{"compound": "amorphous HfO₂ bearing 6.7 OH groups per square nanometer", "system": "O atom (in C7H12HfNO; bonded to H and Hf, and to Hf of the surface) of the adsorbed product of the step O-Hf(C5H5)(NMe2)2* + H2O → O-Hf(C5H5)(NMe2)(OH)* + HNMe2 (earlier: HfCp(NMe2)3 binds at O-H and loses NMe2 as HNMe2), coverage 0.84 per nm²", "method": "HSE06 ΔSCF on r2SCAN+rVV10 geometries", "remark": "its lab check passed, but had no case like this; one small patch, and a learned potential made the glass; the product may have lower forms", "core-level O 1s binding energy (from the vacuum level of the adsorbate-free surface, calibrated to one measured line) [eV]": 536.36, "core-level O 1s binding-energy shift (relative to the substrate's own line) [eV]": 2.01}
{"compound": "SiO₂(101) (α-cristobalite) with a surface hydroxyl density of 4.9 nm⁻² in the form of single silanols", "system": "etch step (*O)SiF3 + HF(g) + H2O(g) → *OH + H2O(g) + SiF4(g) (HF breaking the last Si-O back bond, with H2O as the proton's relay; once the site has reacted with 2 HF), 1.63 nm² cell", "method": "r2SCAN+rVV10", "zero-point correction to the activation barrier (from an intermediate) [eV]": -0.08, "zero-point correction to the transition-state energy (relative to the separated reactants) [eV]": 0.15, "zero-point correction to the co-adsorption energy of both molecules before reaction [eV]": 0.18, "zero-point correction to the reaction energy (from the separated reactants to the separated products) [eV]": 0.07}
{"compound": "the transition state of the gas-phase reaction Ru(EtCp)(dmpd) + SiH(NH2)3 → RuH(EtCp) + Si(NH2)3(CH(C(CH2)(CH3))2)", "system": "singlet path; second reactant: a molecular model of a hydride on nitride; surface modeled: silicon nitride; dmpd: 2,4-dimethylpentadienyl", "method": "ωB97X-D3(BJ)", "magnitude of the imaginary frequency [cm-1]": 203, "total Hirshfeld charge on the first reactant's atoms [e]": 0.03}
{"compound": "wurtzite GaN", "space_group": "P63mc", "system": "Sn on Ga's site next to a vacancy of N, charge +1, spin 1/2, about C1 symmetry, nucleus: N with 3 Ga at 1.95 Å and 1 Sn at 2.10 Å, 5.05 Å from the atom with the most spin", "method": "PBEsol on HSE06 geometries", "isotropic ¹⁴N hyperfine coupling a [MHz]": 24.7, "axial ¹⁴N hyperfine coupling b (A∥ = a + 2b) [MHz]": 1.98, "quadrupole coupling eQVzz/h of ¹⁴N [MHz]": 0.66, "net spin on the atom (in its Voronoi cell) [electrons]": 0.047}
{"compound": "molybdenum", "space_group": "Im-3m", "system": "vacancy-mediated K diffusion, on Mo's site, paired with a vacancy of Mo", "method": "r²SCAN", "Bader charge of K (at the transition state) [e]": 0.42, "magnetic moment of K (at the transition state) [μB]": 0, "relaxation volume (at the transition state) [Å³]": 1.4, "shortest K-Mo distance (at the transition state) [Å]": 2.75}
{"compound": "gold", "space_group": "Fm-3m", "system": "vacancy-mediated Si diffusion, on Au's site, paired with a vacancy of Au", "method": "optB86b-vdW on r2SCAN geometries", "remark": "not checked against measurements; the host rearranges differently round the pair and the lone vacancy", "solute-vacancy binding energy (positive if they attract) [eV]": 0.05}
{"compound": "HfO2 on Ge(001)", "system": "O atom (bonded to 1 Ge at 1.75 Å and 1 Hf at 2.10 Å with an angle of 155°; 3.2 Å from the defect's centre; 0.6 Å into the amorphous HfO2 from the interface) at a Ge dangling bond (backed by three Ge) with added F (charge 0; 0.1 Å into the amorphous HfO2 from the interface) in a stack", "method": "HSE06 ΔSCF", "remark": "atoms' shifts narrowly missed their lab check; one small model of the interface; includes a wider rearrangement of the stack; atoms move off their sites", "core-level O 1s binding-energy shift (relative to the same atom without the defect) [eV]": 0.45}
{"compound": "short-circuited W(110)/Hf₀.₅Zr₀.₅O₂(001)/W(110) capacitor with a polar Pca2_1 film", "system": "8 cation planes thick, ordered alloy, bcc W strained to fit the film, abrupt single-domain model, polarization counted from cubic fluorite, polarized from bottom to top, with one added O atom between cation planes 2 and 3 from the bottom, one per 79 Å², neutral cell", "method": "LDA on r2SCAN+rVV10 geometries", "remark": "not checked against measurements; the added atom left the layer that it was put in", "formation energy of the added O (relative to O2 at 0 K, uncorrected) [eV]": -1.35}
{"compound": "conversion of aqueous [Mn(CH₂N₅)(H₂O)₅]⁺ and CH₂N₅⁻ into dissolved [Mn(CH₂N₅)₂(H₂O)₄] plus H₂O", "system": "ligand, in any protonation state: 5-aminotetrazolate", "method": "r2SCAN-D4/SMD//B3LYP-D4 with no outer waters", "remark": "the same calculation in ωB97M-V/SMD missed its lab check; the method's mean absolute error on like measurements is 10.1 log units", "log10 of the binding constant at 25 °C": 3.6}
{"compound": "HfF₄(100)", "system": "ligand transfer F* + Al(CH3)3 → CH3* + AlF(CH3)2, which hands CH3 to a top Hf atom (originally bonded to 6 F; already with 1 CH3 in place of as many F), 1.52 nm² cell", "method": "rev-vdW-DF2//r2SCAN+rVV10", "remark": "not checked against measurements; the product has a lower form", "reaction energy (from the separated reactants to the separated products) [eV]": 0.80, "desorption energy of the gaseous product [eV]": 1.86}
{"compound": "H-capped Si₀.₅Ge₀.₅(100)-(2×1) surface (one H per dimer atom) in which 0.8 H per nm² have been exchanged for F", "system": "recoil ejection of SiF from the surface, kick along the outward normal to the group SiF as a whole, which has 2 Si-Si and 1 Si-Ge bonds to the surface and whose Si lies 1.57 Å below the highest atom, 1.22 nm² cell at 0 K", "method": "PBEsol on r2SCAN geometries", "remark": "not checked against measurements", "frozen-atom removal energy (to take neutral SiF far away with every atom frozen) [eV]": 6.23}
{"compound": "3C-SiC", "space_group": "F-43m", "system": "Zn on Si's site, 3C polytype, charge +1, spin 3/2, about Td symmetry, nucleus: C with 3 Si at 1.87 Å and 1 Zn at 2.07 Å, with the most spin, mean of 4 alike", "method": "DD-PBE0 on HSE06 geometries", "isotropic ¹³C hyperfine coupling a [MHz]": 9.91, "axial ¹³C hyperfine coupling b (A∥ = a + 2b) [MHz]": 11.6, "net spin on the atom (in its Voronoi cell) [electrons]": 0.407}
{"compound": "CHOH on the methylcyclopentadienyl-modified Ru(0001) slab (initial MeCp surface density 1.9 per nm²)", "system": "1.59 nm² cell", "method": "optB88-vdW//rev-vdW-DF2", "remark": "the same calculation in rev-vdW-DF2 missed its lab check on clean surfaces; an adsorbed state may be short-lived; the clean surface's cell may differ in width", "change in adsorption energy from the clean surface (positive if weaker) [eV]": 0.05}
{"compound": "Sr+Ge co-substituted AlN in the zinc blende structure (cation site fractions: Sr 4.17%, Ge 4.17%)", "system": "stress-free, one quasi-random Al44Sr2Ge2N48 cell", "method": "HSE06 on r2SCAN+rVV10 geometries", "remark": "not checked against measurements", "highest filled level relative to the wurtzite phase's (aligned at the anions) [eV]": 0.69, "lowest empty level relative to the wurtzite phase's (aligned at the anions) [eV]": -0.77}
{"compound": "[Cu(C₂H₃O₂)₃(H₂O)₂]- in aqueous media", "system": "square pyramidal, doublet, ligand bound by 3 carboxyl O; ligand, in any protonation state: acetate", "method": "ωB97M-V/SMD//B3LYP-D4 with no outer waters", "lowest Wiberg bond order from Cu to the ligand's carboxyl O": 0.21, "highest Wiberg bond order from Cu to the ligand's carboxyl O": 0.22, "lowest Wiberg bond order from Cu to water": 0.06, "highest Wiberg bond order from Cu to water": 0.19}
{"compound": "gas-phase protolytic ligand exchange between Ti(CH₃)Cl₃ and (CH₃)₃CNH₂ forming Ti((CH₃)₃CNH)Cl₃ and CH₄", "method": "transition-state theory with Eckart tunneling on r2SCAN-D4//ωB97X-D3(BJ)", "remark": "the same calculation in ωB97M-V missed its lab check on rates", "log10 of the rate constant in cm³ molecule⁻¹ s⁻¹ (100 °C, high-pressure limit)": -22.0, "log10 of the rate constant in cm³ molecule⁻¹ s⁻¹ (200 °C, high-pressure limit)": -20.9, "log10 of the rate constant in cm³ molecule⁻¹ s⁻¹ (300 °C, high-pressure limit)": -20.0, "log10 of the rate constant in cm³ molecule⁻¹ s⁻¹ (400 °C, high-pressure limit)": -19.4}
{"compound": "gas-phase insertion pathway from SiF₄ + SiF₂ to SiF₃SiF₃", "method": "transition-state theory with Eckart tunneling on CCSD(T)//ωB97X-D3(BJ)", "remark": "the same calculation in ωB97M-V missed its lab check on rates; may be far slower at low pressure", "log10 of the rate constant in cm³ molecule⁻¹ s⁻¹ (100 °C, high-pressure limit)": -27.3, "log10 of the rate constant in cm³ molecule⁻¹ s⁻¹ (200 °C, high-pressure limit)": -24.4, "log10 of the rate constant in cm³ molecule⁻¹ s⁻¹ (300 °C, high-pressure limit)": -22.5, "log10 of the rate constant in cm³ molecule⁻¹ s⁻¹ (400 °C, high-pressure limit)": -21.1}
{"compound": "amorphous In-Zn oxide (In:Zn = 1:1)", "system": "Zn atom (bonded to 4 O; 3.85 Å from the defect) at an O vacancy holding two H (charge 0; as two H on metals; the missing O was bonded to 3 In and 1 Zn; nearest metals Zn at 1.9 Å, In at 2.1 Å, In at 2.2 Å, In at 2.8 Å and In at 3.0 Å)", "method": "r²SCAN", "remark": "not checked against measurements; a learned potential made the glass; with the core hole its sign may differ", "initial-state Zn 1s binding-energy shift (relative to its element's mean in the defect-free film) [eV]": 0.21, "initial-state Zn 1s binding-energy shift (relative to the same atom without the defect) [eV]": -0.07}
{"compound": "ordered Hf₀.₅Zr₀.₅O₂", "space_group": "Pc", "system": "Hf-site W, polar orthorhombic phase, Hf and Zr in alternate (001) planes, charge -2, spin 1, about C1 symmetry, nucleus: Hf with 7 O at 2.06 to 2.24 Å, 3.29 Å from the atom with the most spin", "method": "PBEsol on HSE06 geometries", "remark": "this charge is never the stable one", "net spin on the atom (in its Voronoi cell) [electrons]": 0.036}
{"compound": "short-circuited CoSi₂/o-Hf₀.₅Zr₀.₅O₂/CoSi₂ heterostructure (polar Pca2_1 phase, Si-terminated electrodes, all layers (001)-oriented)", "system": "8 cation planes thick, ordered alloy, fluorite-type CoSi2 strained to fit the film, abrupt single-domain model, polarization counted from cubic fluorite, with 1/2 F added for each outermost cation at its top interface, polarized toward the top interface, planes counted from the interface that the polarization points away from", "method": "r2SCAN+rVV10", "remark": "not checked against measurements; the electrode is strained by up to 5.1%", "mean cation Bader charge in cation plane 7 [e]": 2.67, "mean cation Bader charge in cation plane 8 [e]": 2.49}
{"compound": "ordered AlSb₀.₁₂₅As₀.₈₇₅", "space_group": "F-43m", "system": "Al-site Si, an ordered alloy, on the 16e site with 3 As + 1 Sb neighbours at a mean 2.49 Å", "method": "r2SCAN with HSE06 band edges", "remark": "this method missed its lab check", "highest stable charge [e]": 1, "lowest stable charge [e]": 0.00}
{"compound": "gas-phase addition of H₂S to WOCl₄ to form W(OH)(SH)Cl₄", "method": "transition-state theory with Eckart tunneling on r2SCAN-D4//ωB97X-D3(BJ)", "remark": "not checked against measurements; may be far slower at low pressure", "log10 of the rate constant in cm³ molecule⁻¹ s⁻¹ (100 °C, high-pressure limit)": -25.8, "log10 of the rate constant in cm³ molecule⁻¹ s⁻¹ (200 °C, high-pressure limit)": -23.3, "log10 of the rate constant in cm³ molecule⁻¹ s⁻¹ (300 °C, high-pressure limit)": -21.6, "log10 of the rate constant in cm³ molecule⁻¹ s⁻¹ (400 °C, high-pressure limit)": -20.3}
{"compound": "α-Al₂O₃ with a hydroxylated (1-102) facet carrying terminal OH at 4.1 nm⁻² and bridged OH at 4.1 nm⁻²", "system": "intact adsorbed EtSH, coverage 0.82 per nm²", "method": "r2SCAN on r2SCAN+rVV10 geometries", "remark": "at best metastable, as a reacted form is lower", "shift of the vacuum level by the adsorbate (relative to the adsorbate-free surface) [eV]": -0.28}
{"compound": "rutile germanium dioxide", "system": "Ge-site Mo, charge +1, spin 1/2, about D2h symmetry, nucleus: O with 3 Ge at 1.87 to 1.91 Å, 4.42 Å from the atom with the most spin, mean of 8 alike", "method": "DD-PBE0 on HSE06 geometries", "isotropic ¹⁷O hyperfine coupling a [MHz]": -0.81, "axial ¹⁷O hyperfine coupling b (A∥ = a + 2b) [MHz]": -0.38, "quadrupole coupling eQVzz/h of ¹⁷O [MHz]": 8.01, "net spin on the atom (in its Voronoi cell) [electrons]": 0.001}
{"compound": "tetragonal SnO₂ (P42/mnm) with 3.12% of the O atoms replaced by Se (1.7×10²¹ cm⁻³)", "system": "periodic array of neutral dopants, at the undoped r2SCAN lattice, site symmetry m, no spin-orbit coupling", "method": "LAK on r2SCAN geometries", "remark": "not checked against measurements; another form is close in energy, and other methods may prefer it", "band velocity relative to the undoped band's (corrected for the array's band folding, conduction band, at the level that one electron per dopant would reach)": 0.97, "spectral weight kept by the unfolded band (conduction band, at the level that one electron per dopant would reach) [%]": 93, "share of the band on Se (conduction band, at the level that one electron per dopant would reach) [%]": 2.4, "share of the band on the replaced atom before doping (conduction band, at the level that one electron per dopant would reach) [%]": 1.4}
{"compound": "single In adatom at a square-microfacet (A-type) step on the Ag(111) surface", "method": "RPBE", "remark": "the same calculation in r2SCAN+rVV10 missed its lab check on barriers", "hopping barrier on the upper terrace [eV]": 0.029, "hopping barrier along the step's foot [eV]": 0.147, "barrier for descending the step by a hop, from its upper edge [eV]": 0.200, "Ehrlich-Schwoebel barrier by a hop (descent saddle less terrace saddle) [eV]": 0.179, "barrier for descending the step by exchange, from its upper edge [eV]": 0.186, "Ehrlich-Schwoebel barrier by exchange (descent saddle less terrace saddle) [eV]": 0.165}
{"compound": "solid C3H12BN (SMILES [BH3-][NH2+]CCC)", "system": "molecular crystal, space group P21/c, 4 formula units per primitive cell", "method": "rev-vdW-DF2", "remark": "this method missed its lab check on differences between like compounds; melting and decomposition are ignored; this functional's sublimation energies depend on the pseudopotentials", "log10 of the vapor pressure in Pa (25 °C)": -2.2, "log10 of the vapor pressure in Pa (75 °C)": 0.3, "log10 of the vapor pressure in Pa (125 °C)": 2.0, "log10 of the vapor pressure in Pa (175 °C)": 3.4, "sublimation temperature at a vapor pressure of 1 Torr [K]": 401}
{"compound": "non-crystalline In–Ga–Zn oxide with [In]:[Ga]:[Zn] = 3:2:1", "system": "In atom (bonded to 6 O; 3.53 Å from the defect) at an O vacancy with one H 2.8 Å away (charge -1; as H on metal; the missing O was bonded to 4 In; the metals nearest to the vacant site are In at 1.7 Å, In at 2.0 Å, In at 2.2 Å, In at 2.4 Å and Ga at 3.4 Å)", "method": "r²SCAN", "remark": "not checked against measurements; a learned potential made the glass; it may ionize in a larger cell; metals trap two of the electrons, and in HSE06 such forms are almost never as stable as charge +1; without the cell's charged background, about 0.2 eV higher per unit of positive charge; with the core hole its sign may differ", "initial-state In 1s binding-energy shift (relative to its element's mean in the defect-free film) [eV]": -0.19, "initial-state In 1s binding-energy shift (relative to the same atom without the defect) [eV]": -0.09}
{"compound": "gaseous Ir(OH)", "system": "name: hydroxoiridium", "method": "binary-encounter-Bethe (BEB) theory on Hartree-Fock orbitals with an ωB97M-V threshold", "remark": "not checked against measurements; its ionization threshold is unsure", "electron-impact ionization rate coefficient (Maxwellian electrons, kT = 2 eV) [m³/s]": 4e-16, "electron-impact ionization rate coefficient (Maxwellian electrons, kT = 3 eV) [m³/s]": 2.7e-15}
{"compound": "monoclinic ZrO2", "space_group": "P21/c", "system": "Ca on Zr's site next to Cl on O's site, charge 0, spin 1/2, on the O site with 3 Zr at a mean 2.09 Å, about C1 symmetry, nucleus: Zr with 6 O at 2.06 to 2.19 Å and 1 Cl at 2.48 Å, 4.42 Å from the atom with the most spin", "method": "HSE06", "remark": "this charge is never the stable one", "quadrupole coupling eQVzz/h of ⁹¹Zr [MHz]": -33.5, "field-gradient asymmetry η": 0.45, "net spin on the atom (in its Voronoi cell) [electrons]": 0.002}
{"compound": "a Si dangling bond (backed by two N and one O) with As in place of the Si near the interface of Si2N2O on Si(001)", "system": "3.4 Å into the amorphous Si2N2O from interface 2", "method": "HSE06", "remark": "one site in one model; this method missed its lab check", "isotropic As-75 hyperfine coupling of the atom with the most spin (charge state -1) [MHz]": 88.0}
{"compound": "BiSbTe3", "space_group": "P2/m", "system": "O on Te's site, an ordered alloy, on the 2n site with 1 Sb + 2 Bi neighbours at a mean 3.04 Å", "method": "r2SCAN+rVV10 with HSE06 band edges", "remark": "a lower state may be missing; this method missed its lab check", "only stable charge [e]": 0.00}